First-principles data

Task: estimate the PBE0-D3(BJ) result for gaseous RhCl(CO)2.
Answer: molecular dipole moment 2.63 D, HOMO energy level -7.83 eV, calculated ΔE_HOMO-LUMO 4.46 eV, zero-point energy (ZPE) 47.6 kJ mol⁻¹, standard entropy S° at 298 K 357 J/(mol K) and wavenumber of the strongest IR-active mode in the harmonic approximation 2124 cm^-1

Q: What does PBE0-D3(BJ) give for gaseous MgCp2(thf) (thf: tetrahydrofuran)?
A: The molecular dipole moment is 5.86 D, the HOMO energy level is -5.53 eV, the calculated ΔE_HOMO-LUMO is 5.02 eV, the zero-point energy (ZPE) is 750.2 kJ mol⁻¹, the standard entropy S° at 298 K is 536 J/(mol K) and the wavenumber of the strongest IR-active mode in the harmonic approximation is 781 cm^-1.

Q: What does ωB97M-V without VV10//ωB97X-D3(BJ) give for gaseous SiHFBr2 (name: dibromofluorosilane)?
A: The electric dipole moment is 0.98 D and the isotropic static electronic polarizability is 9.91 Å^3.

Q: What does ωB97M-V without VV10//ωB97X-D3(BJ) give for gaseous Al(vinyl)3 (name: trivinylaluminium)?
A: The electric dipole moment is 0.00 D.

Q: What does ωB97M-V without VV10//ωB97X-D3(BJ) give for gaseous Mo(NtBu)H (name: (tert-butylimido)hydridomolybdenum)?
A: The electric dipole moment is 1.29 D.

Task: estimate the ωB97M-V without VV10//ωB97X-D3(BJ) result for gaseous MoH (name: molybdenum monohydride).
Answer: electric dipole moment 2.98 D

Task: estimate the scalar-relativistic r²SCAN result for a pair of neutral Ar and Fe atoms in vacuum (lowest state found, positive when the dipole vector (− to +) points toward Fe).
Answer: dipole moment with the atoms 0.5 Å apart -1.84 D, dipole moment with the atoms 0.6 Å apart 3.21 D, dipole moment with the atoms 0.7 Å apart 4.06 D, dipole moment with the atoms 0.8 Å apart 3.05 D, dipole moment with the atoms 0.9 Å apart 2.17 D and dipole moment with the atoms 1 Å apart 0.93 D

Q: What does scalar-relativistic r²SCAN give for a pair of neutral As and Sb atoms in vacuum (lowest state found, positive when the dipole vector (− to +) points toward Sb)?
A: The dipole moment with the atoms 1.3 Å apart is 0.51 D, the dipole moment with the atoms 1.4 Å apart is 0.55 D, the dipole moment with the atoms 1.5 Å apart is 0.60 D, the dipole moment with the atoms 1.6 Å apart is 0.66 D, the dipole moment with the atoms 1.8 Å apart is 0.77 D and the dipole moment with the atoms 2 Å apart is 0.85 D.